First-principles data

formula & space group & method & C$_{11}$ [GPa] & C$_{12}$ [GPa] & C$_{13}$ [GPa] & C$_{33}$ [GPa] & C$_{44}$ [GPa] \\
\hline
Ca$_3$IrGa$_3$Ge$_2$ & P$\bar{6}$2m & r2SCAN meta-GGA & 110 & 45.1 & 52.7 & 151 & 61.9 \\